r2SCAN molecular dynamics run on clean (100) surface of TiN, one impact of a neutral 15 eV Ar atom, normal incidence, aimed 0.1 Å from the highest atom (N), path passing 0.10 Å from N at the top and 0.10 Å from Ti 2.2 Å below the top, slab at 0 K, depth below the host's highest atom (negative above) (remark: one trajectory, not a mean) finished: kinetic energy of the slab (at 204 fs) = 3.28 eV
LAK on r2SCAN geometries run on amorphous InGaZnO4 cooled from the melt at 3 K/ps, In atom (bonded to 6 O; 3.75 Å from the defect) at an O vacancy with one H 2.2 Å away (charge -1; as H on metal; the missing O was bonded to 2 Ga and 1 Zn; the metals nearest to the vacant site are Ga at 1.6 Å, Ga at 1.6 Å, Zn at 2.1 Å, Ga at 3.2 Å and Zn at 3.4 Å) (remark: such values missed their lab check, which had only other elements; a learned potential made the glass; metals trap two of the electrons, and in HSE06 such forms are almost never as stable as charge +1) finished: quadrupole coupling C_Q of ¹¹⁵In = 223 MHz
RPBE on rescaled r2SCAN geometries run on hexagonal Ta5N6 (space group P6_3/mcm, no. 193), one C atom captured by the Ta monovacancy, the lowest of the inequivalent Ta sites, C next to 1 N, host N/Ta displaced off the lattice sites (remark: not checked against measurements; the real crystal is probably full of vacancies, unlike this ideal one; a site further from the vacancy may bind it more) finished: binding energy of interstitial C to the vacancy (positive if they attract, without zero-point energy) = -0.25 eV, binding energy of interstitial C to the vacancy (positive if they attract, with zero-point energy from r2SCAN) = -0.25 eV
r2SCAN run on amorphous indium-gallium oxide (1:1 In:Ga), In atom (bonded to 4 O; to 5 O without the defect; 3.70 Å from the defect) at an O vacancy (charge 0; the missing O was bonded to 1 In and 2 Ga; nearest metals In at 1.3 Å, Ga at 1.6 Å, In at 3.5 Å, Ga at 3.5 Å and Ga at 3.5 Å) (remark: such values missed their lab check, which had only other elements; a learned potential made the glass; includes a lasting rearrangement of the glass) finished: quadrupole coupling C_Q of ¹¹⁵In = 259 MHz, field-gradient asymmetry η = 0.78
RPBE//rev-vdW-DF2 run on the reaction CH3CCH2* → CH3CCH* + H* on Al-terminated Ni2Al3(10-11) (remark: not checked against measurements) finished: reaction energy (each species adsorbed separately) = -0.36 eV
PBE0-D3(BJ)//ωB97X-D3(BJ) run on bimolecular gas-phase exchange InCl3 + In(CH3)3 → In(CH3)Cl2 + In(CH3)2Cl (remark: not checked against measurements) finished: reaction enthalpy at 298 K = -64.0 kJ/mol
r2SCAN ΔSCF on r2SCAN+rVV10 geometries run on hydroxylated (0001) surface of wurtzite ZnO with 5.6 bridging OH groups per nm², surface Zn atom (bonded to 4 O, and to Cl of the adsorbate; 1.2 Å below the adsorbate-free surface's top heavy atom) beside reacted TaCl5 (split into Cl4Ta (on O and Zn) and Cl (on Zn)), adsorbate coverage of 0.92 per nm² (remark: its lab check passed, but had no case like this; the slab has an unscreened polarization field; the slab's own field lowers the top's lines by roughly 0.2 eV against the substrate's; its calibration, in a metal, may not carry over; other products may be lower) finished: core-level Zn 2p3/2 binding energy (from the vacuum level of the adsorbate-free surface, calibrated to one measured line) = 1024.36 eV
r2SCAN run on diamond-cubic Ge (space group Fd-3m), Ga on Ge's site next to interstitial H, at the measured lattice, charge 0, Cs but nearly C3v symmetry, local vibrational mode: the 3rd highest of 3 (remark: less sure, as it changed much with one k-point) finished: harmonic wavenumber = 318 cm-1
RPBE on r2SCAN geometries run on cubic trimolybdenum silicide (space group Pm-3n, no. 223), chromium impurity atoms dissolved, chemical potentials bounded by the elemental phases or spontaneous vacancy formation, competing compounds not considered (remark: not checked against measurements) finished: equilibrium activation energy of diffusion as an interstitial, from its most stable site (Mo-rich) = 6.13 eV, equilibrium activation energy of diffusion as an interstitial, from its most stable site (Si-rich) = 6.54 eV
r2SCAN run on a-In–Ga–Zn–O with cation ratio In:Ga:Zn = 2:1:3, Zn atom (bonded to 4 O; 3.75 Å from the defect) at an O vacancy (charge +2; the missing O was bonded to 2 In and 2 Zn; nearest metals In at 2.4 Å, In at 2.4 Å, Zn at 2.6 Å, Zn at 3.4 Å and Zn at 3.5 Å) (remark: not checked against measurements; a learned potential made the glass; without the cell's charged background, about 0.2 eV higher per unit of positive charge; with the core hole its sign may differ) finished: initial-state Zn 1s binding-energy shift (relative to its element's mean in the defect-free film) = -0.08 eV, initial-state Zn 1s binding-energy shift (relative to the same atom without the defect) = 0.29 eV
r2SCAN+rVV10//rev-vdW-DF2 run on O2 adsorbed on Ru(0001) precovered with 5.9 CH3 per nm², 1.02 nm² cell (remark: the same calculation in rev-vdW-DF2 missed its lab check on clean surfaces; an adsorbed state may be short-lived) finished: adsorption energy (negative if bound) = -2.19 eV
rev-vdW-DF2 run on bilayer of GaSe-type Ga2SeTe (Se-Ga-Ga-Te from the bottom) on SnSe2 sliding from AbC AccA to AbC BaaB stacking, stacking written from the bottom layer up, anion sites capitalized, lattice mismatch fully accommodated by strain (remark: not checked against measurements; rough, as the gap is nearly or fully closed; sensitive to the choice of valence shells) finished: interlayer binding energy (in AbC BaaB stacking) = 16.45 meV/Å², sliding barrier (out of AbC BaaB stacking) = 18.19 meV per unit cell, sliding barrier per area (out of AbC BaaB stacking) = 1.387 meV/Å², sliding barrier (out of AbC AccA stacking) = 17.83 meV per unit cell, peak interlayer shear stress (out of AbC BaaB stacking) = 328 MPa
HSE06 on r2SCAN geometries run on amorphous gallium-zinc oxide (2:1 Ga:Zn), O atom (bonded to 3 Ga; 3.94 Å from the defect) at interstitial H (charge -1; as a hydroxyl; nearest metals Ga at 2.4 Å, Ga at 2.5 Å, Ga at 2.6 Å, Ga at 2.8 Å and Zn at 3.0 Å) (remark: such values missed their lab check; a learned potential made the glass; metals trap two of the electrons; includes a lasting rearrangement of the glass) finished: quadrupole coupling C_Q of ¹⁷O = 6.75 MHz
RPBE run on isolated Cr adatom at the A-type step (square microfacet) of Ag(111) finished: energy at the step's foot relative to the terrace = -0.490 eV
r2SCAN run on a-In–Ga–Zn–O with cation ratio In:Ga:Zn = 1:3:6, Zn atom (bonded to 4 O; 3.97 Å from the defect) at an O vacancy holding one H (charge -1; as H on metal; the missing O was bonded to 1 Ga and 3 Zn; nearest metals Zn at 1.5 Å, Ga at 1.7 Å, Zn at 2.0 Å, Zn at 2.3 Å and Ga at 3.4 Å) (remark: not checked against measurements; a learned potential made the glass; metals trap two of the electrons, and in HSE06 such forms are almost never as stable as charge +1; without the cell's charged background, about 0.2 eV higher per unit of positive charge; with the core hole its sign may differ) finished: initial-state Zn 1s binding-energy shift (relative to its element's mean in the defect-free film) = 0.20 eV, initial-state Zn 1s binding-energy shift (relative to the same atom without the defect) = -0.03 eV
HISS run on C on O's site near the interface of amorphous HfO2 on amorphous In3GaZn2O8, 6.4 Å into the amorphous In3GaZn2O8 from interface 2 (remark: one site in one model; shallow levels aren't counted; includes a wider rearrangement of the stack) finished: stable charge with the Fermi level at the VBM of amorphous In3GaZn2O8 = 6 e, stable charge with the Fermi level at the CBM of amorphous In3GaZn2O8 = 4 e